crystal; symmetry; system; method; remark; Voronoi spin population of the atom [electrons]
Si (silicon); -; Ga on a lattice site paired with interstitial Cr, charge 0, spin 5/2, about C3v symmetry, nucleus: Ga with 4 Si at 2.33 to 2.47 Å and 1 Cr at 2.51 Å, part of the defect, 2.51 Å from the atom with the most spin; r2SCAN on HSE06 geometries; -; 0.068
m-hafnia; -; F on the O site paired with Nb on the Hf site, charge 0, spin 1, on the O site with 3 Hf at a mean 2.08 Å, about C1 symmetry, nucleus: Hf with 7 O at 2.04 to 2.26 Å, 3.33 Å from the atom with the most spin; DD-PBE0 on HSE06 geometries; -; 0.010
monoclinic zirconium dioxide; P21/c; Cl on the O site paired with interstitial F, charge -1, spin 1/2, on the O site with 3 Zr at a mean 2.09 Å, about C1 symmetry, nucleus: Zr with 6 O at 2.12 to 2.30 Å and 1 Cl at 2.48 Å, with the most spin; PBEsol on HSE06 geometries; -; 0.319
diamond (carbon); -; As on a lattice site paired with a C interstitial, charge 0, spin 1/2, about Cs symmetry, nucleus: C with 3 C at 1.33 to 1.40 Å, part of the defect and with the most spin; r2SCAN on HSE06 geometries; its atoms moved far from the named sites; 0.665
HfZrO4 (HZO); Pc; N on the O site paired with Si on the Hf site, polar orthorhombic phase, Hf and Zr in alternate (001) planes, charge 0, spin 1/2, on the O site with 2 Hf and 1 Zr at a mean 2.11 Å, about C1 symmetry, nucleus: O with 2 Zr at 2.01 to 2.15 Å and 1 Hf at 2.17 Å, 2.91 Å from the atom with the most spin; r2SCAN on HSE06 geometries; this charge is never the stable one; 0.016
3C-silicon carbide; F-43m; Cu on the Si site, 3C polytype, charge -2, spin 1/2, about C1 symmetry, nucleus: Si with 4 C at 1.83 to 1.91 Å, 3.05 Å from the atom with the most spin; PBEsol on HSE06 geometries; -; 0.010
HfSiO4 (hafnium orthosilicate); I41/amd; Si on the Hf site paired with Y on the Hf site, charge -2, spin 1/2, about C1 symmetry, nucleus: Y with 8 O at 2.18 to 2.39 Å, part of the defect, 3.2 Å from the atom with the most spin; PBEsol on HSE06 geometries; -; 0.001
hexagonal lanthana; P-3m1; Si on the La site paired with a missing O atom, charge +2, spin 1/2, on the O site with 6 La at a mean 2.73 Å, about Cs symmetry, nucleus: La with 7 O at 2.38 to 2.75 Å, 6.13 Å from the atom with the most spin; r2SCAN on HSE06 geometries; -; 0.001